Formula	Theory	Remark	Result
amorphous C56H33B11 at 2.242 g/cm³	r²SCAN+rVV10	a learned potential made the glass; the glass is under strong stress	phonon heat capacity Cv(500 K) in the harmonic approximation 1.60 kJ/(kg K); phonon heat capacity Cv(600 K) in the harmonic approximation 1.84 kJ/(kg K)
non-crystalline Si26.7Ca13.8O44N15.5	r²SCAN+rVV10	a learned potential made the glass	phonon heat capacity Cv(500 K) in the harmonic approximation 0.915 kJ/(kg K); phonon heat capacity Cv(600 K) in the harmonic approximation 0.967 kJ/(kg K)
non-crystalline germanium-antimony-selenium (38 at.% Ge, 26 at.% Sb and 36 at.% Se)	r²SCAN+rVV10	a learned potential made the glass	phonon heat capacity Cv(100 K) in the harmonic approximation 0.205 kJ/(kg K); phonon heat capacity Cv(150 K) in the harmonic approximation 0.241 kJ/(kg K); phonon heat capacity Cv(200 K) in the harmonic approximation 0.258 kJ/(kg K); phonon heat capacity Cv(250 K) in the harmonic approximation 0.267 kJ/(kg K); phonon heat capacity Cv(300 K) in the harmonic approximation 0.272 kJ/(kg K); phonon heat capacity Cv(400 K) in the harmonic approximation 0.277 kJ/(kg K)
non-crystalline Si0.716C0.135N0.149:H (26 at.% H, mass density 2.254 g cm⁻³)	r²SCAN+rVV10	a learned potential made the glass; the alloy has partly unmixed	phonon heat capacity Cv(100 K) in the harmonic approximation 0.281 kJ/(kg K); phonon heat capacity Cv(150 K) in the harmonic approximation 0.457 kJ/(kg K); phonon heat capacity Cv(200 K) in the harmonic approximation 0.604 kJ/(kg K); phonon heat capacity Cv(250 K) in the harmonic approximation 0.722 kJ/(kg K); phonon heat capacity Cv(300 K) in the harmonic approximation 0.816 kJ/(kg K); phonon heat capacity Cv(400 K) in the harmonic approximation 0.952 kJ/(kg K)
non-crystalline La10.8Hf9.7Al8.9Zr7.8O59N3.8	r²SCAN+rVV10	a learned potential made the glass	phonon heat capacity Cv(500 K) in the harmonic approximation 0.430 kJ/(kg K); phonon heat capacity Cv(600 K) in the harmonic approximation 0.444 kJ/(kg K)
non-crystalline (Zr0.67Hf0.25Si0.08)O2	r²SCAN+rVV10	a learned potential made the glass	phonon heat capacity Cv(100 K) in the harmonic approximation 0.152 kJ/(kg K); phonon heat capacity Cv(150 K) in the harmonic approximation 0.240 kJ/(kg K); phonon heat capacity Cv(200 K) in the harmonic approximation 0.309 kJ/(kg K); phonon heat capacity Cv(250 K) in the harmonic approximation 0.360 kJ/(kg K); phonon heat capacity Cv(300 K) in the harmonic approximation 0.398 kJ/(kg K); phonon heat capacity Cv(400 K) in the harmonic approximation 0.446 kJ/(kg K)
amorphous Hf67Si26Zr7 oxide	r²SCAN+rVV10	a learned potential made the glass	phonon heat capacity Cv(500 K) in the harmonic approximation 0.391 kJ/(kg K); phonon heat capacity Cv(600 K) in the harmonic approximation 0.407 kJ/(kg K)
non-crystalline arsenic-antimony-tellurium-selenium (26 at.% As, 31 at.% Sb, 11 at.% Te and 32 at.% Se)	r²SCAN+rVV10	a learned potential made the glass	phonon heat capacity Cv(500 K) in the harmonic approximation 0.255 kJ/(kg K); phonon heat capacity Cv(600 K) in the harmonic approximation 0.256 kJ/(kg K)
non-crystalline Sn25.8Zr3.8In3.1Zn1.7O65.6	r²SCAN+rVV10	a learned potential made the glass	phonon heat capacity Cv(100 K) in the harmonic approximation 0.158 kJ/(kg K); phonon heat capacity Cv(150 K) in the harmonic approximation 0.238 kJ/(kg K); phonon heat capacity Cv(200 K) in the harmonic approximation 0.301 kJ/(kg K); phonon heat capacity Cv(250 K) in the harmonic approximation 0.349 kJ/(kg K); phonon heat capacity Cv(300 K) in the harmonic approximation 0.383 kJ/(kg K); phonon heat capacity Cv(400 K) in the harmonic approximation 0.427 kJ/(kg K)
non-crystalline tin-germanium-tellurium-selenium (11 at.% Sn, 12 at.% Ge, 39 at.% Te and 38 at.% Se)	r²SCAN+rVV10	a learned potential made the glass	phonon heat capacity Cv(100 K) in the harmonic approximation 0.188 kJ/(kg K); phonon heat capacity Cv(150 K) in the harmonic approximation 0.215 kJ/(kg K); phonon heat capacity Cv(200 K) in the harmonic approximation 0.227 kJ/(kg K); phonon heat capacity Cv(250 K) in the harmonic approximation 0.233 kJ/(kg K); phonon heat capacity Cv(300 K) in the harmonic approximation 0.237 kJ/(kg K); phonon heat capacity Cv(400 K) in the harmonic approximation 0.240 kJ/(kg K)
non-crystalline Si0.677C0.323:H (35 at.% H, mass density 1.864 g cm⁻³)	r²SCAN+rVV10	a learned potential made the glass; the alloy has partly unmixed	phonon heat capacity Cv(500 K) in the harmonic approximation 1.17 kJ/(kg K); phonon heat capacity Cv(600 K) in the harmonic approximation 1.26 kJ/(kg K)
amorphous cobalt-boron (78 at.% Co and 22 at.% B)	r²SCAN	a learned potential made the glass	phonon heat capacity Cv(500 K) in the harmonic approximation 0.485 kJ/(kg K); phonon heat capacity Cv(600 K) in the harmonic approximation 0.494 kJ/(kg K)